Q: What does r²SCAN give for Ga$_2$Sc$_5$Te in Fmmm?
A: The DOS near E$_F$ (about ±0.4 eV) is 1.097 states/eV per atom.

Task: estimate the r²SCAN+D3(BJ) result for a neutral Pd vacancy in CaPdAu in C2/m (36-atom cell).
Answer: DOS near E$_F$ (about ±0.4 eV) 0.349 states/eV per atom

Task: estimate the HSEsol result for a (101) slab of Ni$_4$LaSi$_2$ in I4/mcm (12.8 Å thin film).
Answer: DOS near E$_F$ (about ±0.2 eV) 0.442 states/eV per atom

Q: What does AM05 give for SnSi in Cm (remark: doubtful: it includes the strain energy of another functional's geometry)?
A: The formation energy from the elements is 0.1 eV/atom.